Compound; Symmetry; Case; Functional; Remark; Substitutional energy [eV]
NbMo7; P4/mmm; V substituting for Nb, 1 in 4; HSE; doubtful: it includes the strain energy of another functional's geometry; -0.05
Al7P2AsSb4; R3m; silicon substituting for antimony (SiSb) (site 1 of 4), 1/16 substitution; N12; doubtful: it includes the strain energy of another functional's geometry; 0.72
Co2B; I4/mcm; Na substituting for Co, 1 in 16; r²SCAN+rVV10; -; 3.43
CaSnO3; R-3; Cu substituting for Ca, 1 in 8; HSE; doubtful: it includes the strain energy of another functional's geometry; 6.10